Calculated properties

MgZn4S5 in R3m, +3% biaxial strain in the (0001) plane; DFT (PBE); mean electron effective mass: 0.18 electron masses
monoclinic W3Ge2Si4 in Cm, (001) plane strained biaxially by +1.5%; PET-OMat-S (machine-learned potential); energy relative to the unstrained cell: 7.798 meV/atom; mean in-plane stress, positive in tension: 5.702 GPa
Zr6TiTe2 in P-62m; DFT (PBE) (remark: without LO-TO splitting); highest zone-center phonon frequency: 267 cm⁻¹
rhombohedral magnesium silicon nitride in R3m, (0001) plane strained biaxially by +3%; DFT (PBE); strain normal to the (0001) plane: -0.983 %
orthorhombic MoWO5 in Amm2; DFT (PBE); density of states within about 0.4 eV of the Fermi level: 0.326 states/eV per atom
rhombohedral BiSb3Te6 in R3m; DFT-LDA; formation energy: -0.14 eV per atom
HfWO4 in P4/mmm; LAK; formation energy: -2.70 eV per atom
rhombohedral Be2KBO3F2 in R32, -1.6% strain applied along the [11-20] axis; PET-OMat-S (machine-learned potential); energy relative to the unstrained cell: 1.984 meV/atom; uniaxial stress, positive in tension: -3.130 GPa
rock-salt technetium mononitride; DFT (PBE); density of states within about 0.2 eV of the Fermi level: 1.056 states/eV per atom; mean Fermi velocity: 4.039 10⁵ m/s; energy relative to the NiAs type structure: 419.5 meV/atom
CdCl2-type cobalt(II) chloride, +1.6% [11-20] uniaxial strain, lateral dimensions fixed; LDA+U; net magnetic moment: 1.00 μB per atom
PtPdNi2Si2 in P3m1; revPBE; density of states within about 0.2 eV of the Fermi level: 0.400 states/eV per atom
tetragonal SnTiBa2O6 in P4/mmm; DFT (PBEsol); calculated band gap: 1.87 eV